Compound, Space group, System, Theory, ¹⁷O hyperfine coupling (A_xx + A_yy + A_zz)/3 [MHz], ¹⁷O dipolar hyperfine coupling T (A∥ = a_iso + 2T) [MHz], Atomic spin population (Voronoi partitioning) [electrons], s-orbital spin population in the atom's PAW sphere [electrons]
monoclinic hafnium dioxide, P2₁/c, "Ta(Hf)–In(Hf) pair, charge -1, spin 1/2, about C1 symmetry, nucleus: O with 1 Hf at 2.01 Å, 1 Ta at 2.01 Å and 1 In at 2.24 Å, 2.01 Å from the atom with the most spin", hybrid DFT (HSE06), 4.88, -2.89, 0.033, -0.001